Relaxed structures from a DFT study of a neutral Al atom on Si's site in H-covered Si(001)-2×1

They can include metastable forms, forms that only their symmetry keeps from distorting, and reference structures, such as a clean host or a free molecule. Many lattices were held, and may come from another functional. Learned potentials proposed many of the starting structures, and made any amorphous part.

A slab (1 Al, 48 H and 223 Si atoms, net moment 1 μB), relaxed in r2SCAN+rVV10 with the first 64 atoms held:
272
Lattice="15.3748 0 0 0 15.3748 0 0 0 32.5" pbc="T T F"
H 1.133 1.922 6
H 2.711 1.922 6
H 4.977 1.922 6
H 6.554 1.922 6
H 8.82 1.922 6
H 10.398 1.922 6
H 12.664 1.922 6
H 14.242 1.922 6
H 1.133 5.766 6
H 2.711 5.766 6
H 4.977 5.766 6
H 6.554 5.766 6
H 8.82 5.766 6
H 10.398 5.766 6
H 12.664 5.766 6
H 14.242 5.766 6
H 1.133 9.609 6
H 2.711 9.609 6
H 4.977 9.609 6
H 6.554 9.609 6
H 8.82 9.609 6
H 10.398 9.609 6
H 12.664 9.609 6
H 14.242 9.609 6
H 1.133 13.453 6
H 2.711 13.453 6
H 4.977 13.453 6
H 6.554 13.453 6
H 8.82 13.453 6
H 10.398 13.453 6
H 12.664 13.453 6
H 14.242 13.453 6
Si 0 1.922 6.968
Si 3.844 1.922 6.968
Si 7.687 1.922 6.968
Si 11.531 1.922 6.968
Si 0 5.766 6.968
Si 3.844 5.766 6.968
Si 7.687 5.766 6.968
Si 11.531 5.766 6.968
Si 0 9.609 6.968
Si 3.844 9.609 6.968
Si 7.687 9.609 6.968
Si 11.531 9.609 6.968
Si 0 13.453 6.968
Si 3.844 13.453 6.968
Si 7.687 13.453 6.968
Si 11.531 13.453 6.968
Si 0 0 8.327
Si 3.844 0 8.327
Si 7.687 0 8.327
Si 11.531 0 8.327
Si 0 3.844 8.327
Si 3.844 3.844 8.327
Si 7.687 3.844 8.327
Si 11.531 3.844 8.327
Si 0 7.687 8.327
Si 3.844 7.687 8.327
Si 7.687 7.687 8.327
Si 11.531 7.687 8.327
Si 0 11.531 8.327
Si 3.844 11.531 8.327
Si 7.687 11.531 8.327
Si 11.531 11.531 8.327
Si 1.922 0 9.68
Si 5.766 0 9.686
Si 9.609 0 9.679
Si 13.453 0 9.686
Si 1.922 3.843 9.68
Si 5.766 3.844 9.685
Si 9.609 3.844 9.679
Si 13.453 3.844 9.686
Si 1.922 7.687 9.68
Si 5.765 7.687 9.686
Si 9.609 7.687 9.679
Si 13.453 7.688 9.686
Si 1.922 11.531 9.68
Si 5.765 11.531 9.686
Si 9.609 11.531 9.679
Si 13.453 11.531 9.686
Si 1.922 1.921 11.034
Si 5.766 1.922 11.044
Si 9.61 1.922 11.033
Si 13.453 1.922 11.045
Si 1.922 5.765 11.034
Si 5.765 5.765 11.044
Si 9.609 5.765 11.033
Si 13.453 5.766 11.045
Si 1.921 9.609 11.034
Si 5.765 9.609 11.044
Si 9.609 9.609 11.033
Si 13.453 9.61 11.045
Si 1.922 13.453 11.034
Si 5.766 13.453 11.044
Si 9.61 13.453 11.033
Si 13.453 13.453 11.045
Si 0.006 1.922 12.397
Si 3.839 1.922 12.396
Si 7.695 1.922 12.395
Si 11.524 1.923 12.396
Si 0.007 5.766 12.396
Si 3.837 5.766 12.396
Si 7.694 5.765 12.395
Si 11.524 5.766 12.396
Si 0.006 9.61 12.396
Si 3.837 9.609 12.396
Si 7.694 9.609 12.395
Si 11.523 9.61 12.396
Si 0.006 13.453 12.396
Si 3.838 13.453 12.396
Si 7.694 13.452 12.395
Si 11.524 13.453 12.396
Si 0.009 0 13.754
Si 3.835 0 13.753
Si 7.699 -0.001 13.752
Si 11.52 0 13.753
Si 0.01 3.844 13.754
Si 3.833 3.843 13.753
Si 7.698 3.843 13.753
Si 11.52 3.844 13.753
Si 0.009 7.688 13.753
Si 3.832 7.688 13.753
Si 7.697 7.687 13.752
Si 11.52 7.688 13.753
Si 0.01 11.531 13.754
Si 3.832 11.531 13.753
Si 7.698 11.531 13.753
Si 11.52 11.531 13.753
Si 1.923 0 15.13
Si 5.768 0 15.09
Si 9.609 0 15.132
Si 13.45 0 15.09
Si 1.922 3.844 15.133
Si 5.766 3.844 15.087
Si 9.609 3.845 15.133
Si 13.452 3.844 15.088
Si 1.921 7.688 15.132
Si 5.765 7.687 15.087
Si 9.608 7.687 15.132
Si 13.451 7.687 15.088
Si 1.921 11.531 15.132
Si 5.765 11.53 15.087
Si 9.608 11.53 15.132
Si 13.451 11.53 15.089
Si 5.767 1.923 16.438
Si 13.451 1.923 16.437
Si 5.765 5.765 16.436
Si 13.451 5.766 16.436
Si 5.765 9.609 16.436
Si 13.451 9.609 16.437
Si 5.767 13.45 16.438
Si 13.451 13.451 16.438
Si 1.921 1.921 16.497
Si 9.61 1.922 16.499
Si 1.92 5.766 16.498
Si 9.609 5.766 16.5
Si 1.92 9.61 16.499
Si 9.609 9.608 16.5
Si 1.921 13.454 16.497
Si 9.609 13.452 16.499
Si 3.876 1.922 17.822
Si 7.657 1.926 17.826
Si 11.562 1.925 17.827
Si 15.341 1.921 17.823
Si 3.875 5.767 17.823
Si 7.653 5.768 17.825
Si 11.564 5.767 17.826
Si 15.34 5.766 17.824
Si 3.875 9.609 17.823
Si 7.653 9.607 17.824
Si 11.563 9.606 17.826
Si 15.34 9.609 17.824
Si 7.656 13.45 17.826
Si 11.561 13.45 17.828
Si 3.876 13.454 17.822
Si 15.341 13.454 17.823
Si 3.89 0 19.181
Si 7.639 0 19.182
Si 11.58 0 19.181
Si 15.324 0.001 19.181
Si 3.888 3.844 19.179
Si 7.644 3.849 19.189
Si 11.575 3.847 19.186
Si 15.325 3.843 19.179
Si 3.89 7.688 19.182
Si 7.639 7.687 19.187
Si 11.578 7.686 19.186
Si 15.323 7.688 19.182
Si 3.889 11.532 19.179
Si 7.644 11.524 19.189
Si 11.576 11.525 19.186
Si 15.326 11.534 19.178
Si 1.919 0 20.439
Si 9.609 0 20.436
Si 1.919 3.845 20.437
Si 1.919 7.687 20.437
Si 9.608 7.685 20.444
Si 1.92 11.53 20.437
Si 9.61 3.863 20.454
Si 9.61 11.51 20.455
Si 5.764 0.001 20.634
Si 13.451 0 20.638
Si 5.762 3.845 20.629
Si 13.454 3.843 20.633
Si 5.761 7.688 20.636
Si 13.453 7.687 20.639
Si 5.762 11.533 20.629
Si 13.455 11.531 20.632
Si 1.92 1.923 21.756
Si 9.609 1.926 21.755
Si 1.92 5.766 21.757
Si 9.6 5.785 21.796
Si 1.921 9.609 21.757
Si 9.606 9.583 21.795
Si 9.61 13.447 21.754
Si 1.92 13.452 21.757
Si 5.762 1.926 22.032
Si 13.449 1.923 22.03
Si 5.768 5.763 22.036
Si 13.447 5.76 22.029
Si 5.769 9.613 22.036
Si 13.45 9.616 22.029
Si 5.763 13.451 22.032
Si 13.449 13.451 22.03
Si 7.8 1.929 23.249
Si 7.801 13.451 23.247
Si 0.11 1.923 23.257
Si 3.727 1.924 23.258
Si 11.414 1.929 23.261
Si 0.108 5.766 23.253
Si 3.73 5.766 23.255
Si 7.78 5.804 23.272
Si 11.432 5.799 23.279
Si 0.11 9.609 23.253
Si 3.73 9.61 23.255
Si 7.784 9.583 23.266
Si 11.436 9.579 23.279
Si 11.415 13.446 23.261
Si 0.11 13.451 23.257
Si 3.727 13.452 23.259
Si 0.715 0 24.473
Si 3.12 0 24.475
Si 8.408 0.002 24.476
Si 10.811 0 24.475
Si 0.715 3.846 24.474
Si 3.12 3.847 24.476
Si 8.411 3.863 24.475
Si 10.815 3.861 24.474
Si 0.715 7.687 24.472
Si 3.121 7.687 24.475
Si 0.716 11.529 24.475
Si 3.12 11.528 24.477
Si 8.412 11.518 24.475
Si 10.815 11.517 24.474
Si 10.942 7.691 24.591
Al 8.44 7.689 24.827
H 11.797 7.689 25.817
H 0.178 -0.001 25.866
H 3.657 0.001 25.868
H 7.865 0 25.866
H 0.177 3.844 25.866
H 3.657 3.844 25.868
H 7.879 3.826 25.868
H 11.343 3.835 25.87
H 0.179 7.687 25.864
H 3.657 7.687 25.866
H 0.177 11.531 25.866
H 3.659 11.531 25.869
H 11.344 11.538 25.869
H 7.876 11.552 25.867
H 11.346 15.373 25.868
H 7.775 7.699 26.273

A slab (1 Al, 48 H and 223 Si atoms, net moment 1 μB), relaxed in r2SCAN+rVV10 with the first 64 atoms held:
272
Lattice="15.3748 0 0 0 15.3748 0 0 0 32.5" pbc="T T F"
H 1.133 1.922 6
H 2.711 1.922 6
H 4.977 1.922 6
H 6.554 1.922 6
H 8.82 1.922 6
H 10.398 1.922 6
H 12.664 1.922 6
H 14.242 1.922 6
H 1.133 5.766 6
H 2.711 5.766 6
H 4.977 5.766 6
H 6.554 5.766 6
H 8.82 5.766 6
H 10.398 5.766 6
H 12.664 5.766 6
H 14.242 5.766 6
H 1.133 9.609 6
H 2.711 9.609 6
H 4.977 9.609 6
H 6.554 9.609 6
H 8.82 9.609 6
H 10.398 9.609 6
H 12.664 9.609 6
H 14.242 9.609 6
H 1.133 13.453 6
H 2.711 13.453 6
H 4.977 13.453 6
H 6.554 13.453 6
H 8.82 13.453 6
H 10.398 13.453 6
H 12.664 13.453 6
H 14.242 13.453 6
Si 0 1.922 6.968
Si 3.844 1.922 6.968
Si 7.687 1.922 6.968
Si 11.531 1.922 6.968
Si 0 5.766 6.968
Si 3.844 5.766 6.968
Si 7.687 5.766 6.968
Si 11.531 5.766 6.968
Si 0 9.609 6.968
Si 3.844 9.609 6.968
Si 7.687 9.609 6.968
Si 11.531 9.609 6.968
Si 0 13.453 6.968
Si 3.844 13.453 6.968
Si 7.687 13.453 6.968
Si 11.531 13.453 6.968
Si 0 0 8.327
Si 3.844 0 8.327
Si 7.687 0 8.327
Si 11.531 0 8.327
Si 0 3.844 8.327
Si 3.844 3.844 8.327
Si 7.687 3.844 8.327
Si 11.531 3.844 8.327
Si 0 7.687 8.327
Si 3.844 7.687 8.327
Si 7.687 7.687 8.327
Si 11.531 7.687 8.327
Si 0 11.531 8.327
Si 3.844 11.531 8.327
Si 7.687 11.531 8.327
Si 11.531 11.531 8.327
Si 1.922 0 9.68
Si 5.765 0 9.686
Si 9.609 0.001 9.68
Si 13.453 0.001 9.686
Si 1.922 3.844 9.68
Si 5.765 3.844 9.686
Si 9.609 3.844 9.68
Si 13.453 3.845 9.686
Si 1.922 7.687 9.68
Si 5.765 7.687 9.686
Si 9.609 7.688 9.68
Si 13.453 7.688 9.686
Si 1.922 11.531 9.68
Si 5.765 11.531 9.686
Si 9.609 11.531 9.68
Si 13.453 11.531 9.686
Si 1.922 1.922 11.034
Si 5.766 1.922 11.044
Si 9.609 1.922 11.034
Si 13.453 1.923 11.046
Si 1.922 5.765 11.034
Si 5.766 5.765 11.044
Si 9.609 5.766 11.034
Si 13.452 5.766 11.045
Si 1.922 9.609 11.035
Si 5.766 9.609 11.044
Si 9.609 9.609 11.034
Si 13.452 9.61 11.046
Si 1.923 13.452 11.035
Si 5.766 13.453 11.044
Si 9.609 13.453 11.033
Si 13.452 13.453 11.045
Si 0.007 1.923 12.397
Si 3.838 1.923 12.396
Si 7.694 1.923 12.397
Si 11.523 1.924 12.396
Si 0.006 5.767 12.396
Si 3.837 5.766 12.396
Si 7.693 5.766 12.397
Si 11.523 5.767 12.396
Si 0.006 9.61 12.397
Si 3.838 9.609 12.396
Si 7.693 9.609 12.397
Si 11.523 9.61 12.397
Si 0.006 13.453 12.395
Si 3.839 13.453 12.397
Si 7.694 13.453 12.397
Si 11.523 13.455 12.396
Si 0.012 0 13.753
Si 3.836 0.001 13.753
Si 7.699 0 13.753
Si 11.519 0.001 13.753
Si 0.011 3.845 13.754
Si 3.835 3.844 13.754
Si 7.698 3.844 13.754
Si 11.519 3.845 13.754
Si 0.01 7.688 13.755
Si 3.834 7.687 13.754
Si 7.698 7.687 13.754
Si 11.518 7.688 13.754
Si 0.011 11.532 13.753
Si 3.836 11.531 13.754
Si 7.698 11.53 13.754
Si 11.519 11.532 13.753
Si 1.924 0.001 15.131
Si 5.767 0.002 15.091
Si 9.608 0.003 15.134
Si 13.452 0.001 15.086
Si 1.922 3.846 15.133
Si 5.765 3.846 15.09
Si 9.608 3.847 15.135
Si 13.451 3.846 15.088
Si 1.922 7.689 15.133
Si 5.765 7.688 15.09
Si 9.607 7.688 15.135
Si 13.45 7.689 15.089
Si 1.923 11.534 15.131
Si 5.767 11.531 15.091
Si 9.608 11.532 15.134
Si 13.451 11.533 15.087
Si 5.769 1.924 16.44
Si 13.453 1.922 16.432
Si 5.767 5.766 16.44
Si 13.451 5.767 16.438
Si 5.767 9.608 16.44
Si 13.45 9.611 16.435
Si 5.771 13.453 16.438
Si 13.456 13.454 16.434
Si 1.922 1.923 16.496
Si 9.608 1.924 16.501
Si 1.924 5.767 16.5
Si 9.607 5.766 16.503
Si 1.921 9.613 16.495
Si 9.607 9.609 16.501
Si 1.931 13.455 16.498
Si 9.61 13.454 16.499
Si 3.875 1.926 17.822
Si 7.655 1.933 17.832
Si 11.565 1.925 17.821
Si 15.34 1.925 17.82
Si 3.876 5.769 17.827
Si 7.653 5.768 17.832
Si 11.56 5.767 17.828
Si 15.34 5.77 17.822
Si 3.873 9.614 17.821
Si 7.654 9.605 17.832
Si 11.56 9.609 17.826
Si 15.339 9.614 17.819
Si 3.885 13.456 17.829
Si 7.658 13.456 17.829
Si 11.566 13.455 17.821
Si 15.349 13.457 17.817
Si 3.903 0.007 19.184
Si 7.646 0.005 19.185
Si 11.586 0.001 19.175
Si 15.336 0.002 19.175
Si 3.898 3.843 19.181
Si 11.578 3.841 19.182
Si 15.324 3.846 19.177
Si 7.642 3.85 19.199
Si 3.892 7.697 19.179
Si 7.638 7.683 19.199
Si 11.572 7.687 19.187
Si 15.32 7.695 19.176
Si 3.902 11.531 19.185
Si 7.645 11.529 19.186
Si 11.583 11.532 19.177
Si 15.334 11.537 19.174
Si 1.929 0.007 20.435
Si 9.619 0.01 20.437
Si 1.918 3.848 20.429
Si 1.914 7.695 20.428
Si 1.928 11.535 20.435
Si 9.617 11.527 20.439
Si 9.617 3.866 20.453
Si 9.607 7.666 20.46
Si 5.776 0.018 20.645
Si 13.462 0.001 20.624
Si 5.758 3.867 20.646
Si 13.451 3.852 20.635
Si 5.752 7.682 20.642
Si 13.449 7.688 20.634
Si 5.775 11.527 20.645
Si 13.462 11.537 20.624
Si 1.881 5.772 21.742
Si 9.619 13.456 21.748
Si 1.935 1.93 21.754
Si 9.627 1.931 21.759
Si 9.593 5.757 21.805
Si 1.93 9.613 21.755
Si 9.622 9.6 21.76
Si 1.93 13.458 21.754
Si 5.79 1.943 22.048
Si 13.467 1.92 22.014
Si 13.435 5.772 22.038
Si 5.789 9.6 22.049
Si 13.461 9.621 22.017
Si 5.773 13.46 22.03
Si 13.46 13.457 22.021
Si 5.733 5.775 22.051
Si 0.119 1.927 23.246
Si 11.446 1.923 23.25
Si 3.685 5.775 23.217
Si 0.116 9.617 23.248
Si 7.811 13.468 23.245
Si 3.741 1.936 23.259
Si 7.837 1.94 23.273
Si 0.09 5.772 23.252
Si 11.414 5.771 23.274
Si 3.738 9.61 23.258
Si 7.833 9.617 23.276
Si 11.44 9.612 23.251
Si 0.118 13.459 23.251
Si 3.737 13.46 23.257
Si 11.428 13.455 23.25
Al 7.746 5.794 23.442
Si 0.722 0.008 24.468
Si 3.127 0.01 24.471
Si 8.427 0.003 24.467
Si 10.831 0.004 24.468
Si 10.883 3.828 24.503
Si 0.709 3.851 24.467
Si 3.112 3.862 24.462
Si 0.707 7.694 24.468
Si 3.11 7.684 24.464
Si 10.863 7.714 24.508
Si 0.721 11.537 24.469
Si 3.126 11.534 24.471
Si 10.823 11.535 24.468
Si 8.419 11.554 24.464
Si 8.493 3.763 24.62
Si 8.469 7.799 24.648
H 0.182 0.007 25.859
H 3.661 0.005 25.865
H 7.889 -0.001 25.858
H 0.165 3.841 25.857
H 11.514 3.806 25.856
H 3.653 3.88 25.853
H 0.163 7.7 25.858
H 3.651 7.667 25.855
H 11.504 7.728 25.856
H 0.181 11.538 25.86
H 3.66 11.539 25.865
H 11.365 11.54 25.858
H 7.882 11.56 25.856
H 11.373 15.369 25.859
H 8.065 3.53 26.034
H 8.071 8.088 26.059

A slab (1 Al, 48 H and 223 Si atoms, net moment 1 μB), relaxed in r2SCAN+rVV10 with the first 64 atoms held:
272
Lattice="15.3748 0 0 0 15.3748 0 0 0 32.5" pbc="T T F"
H 1.133 1.922 6
H 2.711 1.922 6
H 4.977 1.922 6
H 6.554 1.922 6
H 8.82 1.922 6
H 10.398 1.922 6
H 12.664 1.922 6
H 14.242 1.922 6
H 1.133 5.766 6
H 2.711 5.766 6
H 4.977 5.766 6
H 6.554 5.766 6
H 8.82 5.766 6
H 10.398 5.766 6
H 12.664 5.766 6
H 14.242 5.766 6
H 1.133 9.609 6
H 2.711 9.609 6
H 4.977 9.609 6
H 6.554 9.609 6
H 8.82 9.609 6
H 10.398 9.609 6
H 12.664 9.609 6
H 14.242 9.609 6
H 1.133 13.453 6
H 2.711 13.453 6
H 4.977 13.453 6
H 6.554 13.453 6
H 8.82 13.453 6
H 10.398 13.453 6
H 12.664 13.453 6
H 14.242 13.453 6
Si 0 1.922 6.968
Si 3.844 1.922 6.968
Si 7.687 1.922 6.968
Si 11.531 1.922 6.968
Si 0 5.766 6.968
Si 3.844 5.766 6.968
Si 7.687 5.766 6.968
Si 11.531 5.766 6.968
Si 0 9.609 6.968
Si 3.844 9.609 6.968
Si 7.687 9.609 6.968
Si 11.531 9.609 6.968
Si 0 13.453 6.968
Si 3.844 13.453 6.968
Si 7.687 13.453 6.968
Si 11.531 13.453 6.968
Si 0 0 8.327
Si 3.844 0 8.327
Si 7.687 0 8.327
Si 11.531 0 8.327
Si 0 3.844 8.327
Si 3.844 3.844 8.327
Si 7.687 3.844 8.327
Si 11.531 3.844 8.327
Si 0 7.687 8.327
Si 3.844 7.687 8.327
Si 7.687 7.687 8.327
Si 11.531 7.687 8.327
Si 0 11.531 8.327
Si 3.844 11.531 8.327
Si 7.687 11.531 8.327
Si 11.531 11.531 8.327
Si 1.922 0 9.68
Si 5.766 0 9.685
Si 9.609 0 9.68
Si 13.453 0.001 9.685
Si 1.922 3.844 9.68
Si 5.766 3.844 9.685
Si 9.609 3.844 9.68
Si 13.453 3.844 9.686
Si 1.922 7.688 9.68
Si 5.765 7.687 9.685
Si 9.609 7.687 9.68
Si 13.453 7.688 9.686
Si 1.922 11.531 9.68
Si 5.765 11.531 9.685
Si 9.609 11.531 9.68
Si 13.453 11.53 9.685
Si 1.922 1.922 11.034
Si 5.765 1.922 11.044
Si 9.609 1.922 11.034
Si 13.453 1.922 11.045
Si 1.922 5.766 11.033
Si 5.765 5.766 11.044
Si 9.609 5.765 11.033
Si 13.452 5.766 11.044
Si 1.921 9.61 11.034
Si 5.765 9.61 11.044
Si 9.609 9.609 11.034
Si 13.452 9.61 11.045
Si 1.921 13.453 11.034
Si 5.765 13.453 11.043
Si 9.609 13.452 11.034
Si 13.452 13.453 11.041
Si 0.007 1.922 12.396
Si 3.838 1.923 12.396
Si 7.693 1.922 12.395
Si 11.524 1.922 12.397
Si 0.006 5.765 12.395
Si 3.837 5.766 12.395
Si 7.694 5.765 12.395
Si 11.524 5.765 12.395
Si 0.006 9.609 12.396
Si 3.837 9.61 12.396
Si 7.692 9.609 12.395
Si 11.524 9.609 12.396
Si 0.004 13.453 12.394
Si 3.838 13.453 12.395
Si 7.692 13.453 12.395
Si 11.526 13.453 12.394
Si 0.008 -0.001 13.752
Si 3.833 0.001 13.754
Si 7.697 0 13.753
Si 0.009 3.844 13.753
Si 3.833 3.845 13.754
Si 7.698 3.844 13.753
Si 11.521 3.844 13.753
Si 0.009 7.687 13.752
Si 3.832 7.688 13.753
Si 7.697 7.687 13.753
Si 11.521 7.687 13.753
Si 0.007 11.533 13.752
Si 3.833 11.532 13.754
Si 7.696 11.531 13.754
Si 11.522 11.532 13.752
Si 11.522 15.373 13.752
Si 5.765 0.001 15.091
Si 13.452 0.001 15.091
Si 1.921 3.845 15.131
Si 5.765 3.845 15.089
Si 9.61 3.844 15.131
Si 13.453 3.844 15.09
Si 1.92 7.687 15.131
Si 5.765 7.687 15.089
Si 9.609 7.686 15.131
Si 13.452 7.686 15.09
Si 1.919 11.535 15.128
Si 5.765 11.532 15.091
Si 9.609 11.533 15.129
Si 13.452 11.529 15.091
Si 1.921 15.372 15.129
Si 9.61 15.37 15.128
Si 5.764 1.926 16.442
Si 13.452 1.924 16.44
Si 5.765 5.766 16.442
Si 13.452 5.765 16.44
Si 5.764 9.607 16.442
Si 13.451 9.606 16.441
Si 5.763 13.454 16.446
Si 13.451 13.453 16.437
Si 1.915 1.92 16.492
Si 9.613 1.917 16.491
Si 1.922 5.767 16.5
Si 9.608 5.764 16.5
Si 1.914 9.615 16.491
Si 9.612 9.611 16.493
Si 1.924 13.454 16.501
Si 9.603 13.452 16.501
Si 3.866 1.922 17.817
Si 7.664 1.918 17.816
Si 11.561 1.924 17.827
Si 15.342 1.926 17.828
Si 3.874 5.768 17.828
Si 7.655 5.764 17.828
Si 11.561 5.764 17.827
Si 15.342 5.766 17.827
Si 3.863 9.614 17.815
Si 7.662 9.61 17.818
Si 11.559 9.604 17.827
Si 15.341 9.606 17.827
Si 3.876 13.455 17.837
Si 7.65 13.452 17.837
Si 11.558 13.451 17.822
Si 15.343 13.454 17.822
Si 3.89 0.01 19.195
Si 7.634 0.008 19.195
Si 15.328 0 19.178
Si 3.884 3.839 19.185
Si 7.64 3.834 19.184
Si 11.568 3.845 19.188
Si 15.331 3.848 19.189
Si 3.884 7.699 19.183
Si 7.64 7.694 19.185
Si 11.568 7.683 19.188
Si 15.331 7.685 19.189
Si 3.89 11.525 19.194
Si 7.634 11.522 19.195
Si 11.571 11.53 19.178
Si 15.328 11.533 19.178
Si 11.571 15.373 19.178
Si 1.917 0.007 20.447
Si 9.607 0.004 20.448
Si 1.917 11.527 20.447
Si 9.607 11.523 20.447
Si 1.921 3.859 20.46
Si 9.604 3.855 20.459
Si 1.921 7.675 20.46
Si 9.603 7.671 20.459
Si 5.763 3.82 20.601
Si 13.448 3.843 20.631
Si 5.76 7.708 20.6
Si 13.448 7.687 20.631
Si 13.449 11.537 20.622
Si 13.449 15.367 20.622
Si 5.762 0.011 20.655
Si 5.761 11.52 20.655
Si 1.915 1.931 21.769
Si 9.608 1.928 21.769
Si 1.914 5.768 21.814
Si 9.609 5.763 21.813
Si 1.913 9.604 21.768
Si 9.608 9.6 21.769
Si 1.918 13.454 21.759
Si 9.604 13.451 21.76
Si 13.448 1.909 22.009
Si 13.447 5.765 22.023
Si 13.447 9.62 22.009
Si 5.76 13.453 22.046
Si 13.447 13.452 22.024
Si 5.761 1.945 22.065
Al 5.76 5.766 22.142
Si 5.758 9.586 22.064
Si 0.089 1.915 23.25
Si 3.708 1.949 23.287
Si 7.813 1.946 23.286
Si 11.433 1.913 23.251
Si 0.074 5.766 23.268
Si 11.446 5.764 23.271
Si 0.088 9.617 23.25
Si 3.706 9.583 23.286
Si 7.812 9.58 23.284
Si 11.432 9.615 23.252
Si 7.799 13.45 23.264
Si 0.105 13.453 23.256
Si 3.721 13.453 23.265
Si 11.416 13.451 23.257
Si 3.665 5.766 23.373
Si 7.856 5.76 23.37
Si 0.704 0 24.474
Si 3.109 0.005 24.48
Si 8.41 0.002 24.479
Si 10.816 -0.002 24.475
Si 0.627 3.83 24.495
Si 3.022 3.836 24.547
Si 8.498 3.833 24.547
Si 10.892 3.828 24.497
Si 0.626 7.702 24.496
Si 3.021 7.695 24.546
Si 8.493 7.692 24.544
Si 10.889 7.7 24.496
Si 0.703 11.531 24.475
Si 3.109 11.526 24.48
Si 8.41 11.523 24.479
Si 10.815 11.53 24.475
H 0.035 3.813 25.865
H 3.537 3.784 25.947
H 7.981 3.783 25.947
H 11.485 3.81 25.867
H 0.033 7.72 25.865
H 3.536 7.747 25.946
H 7.978 7.743 25.943
H 11.479 7.717 25.867
H 0.161 11.535 25.866
H 3.637 11.536 25.876
H 7.881 11.533 25.875
H 11.355 11.533 25.867
H 0.163 15.372 25.865
H 3.637 15.369 25.876
H 7.882 15.367 25.875
H 11.356 15.369 25.866
